{"formula": "melt-quenched amorphous Ge–As–Se (20 at.% Ge, 44 at.% As and 36 at.% Se)", "xc": "r2SCAN with HSE06's shift", "remark": "a learned potential made the glass; this method failed a lab check: Tauc gap, between like materials", "calculated Tauc band gap [eV]": 1.08}
{"formula": "amorphous Ti36Al34Hf30 oxide", "xc": "r2SCAN+rVV10", "remark": "a learned potential made the glass", "density ρ [g/cm3]": 5.589, "elastic modulus (E) [GPa]": 139, "average cation coordination number": 5.51, "mean bond length [Å]": 1.964, "formation energy per atom (E_form) [eV atom⁻¹]": -3.40}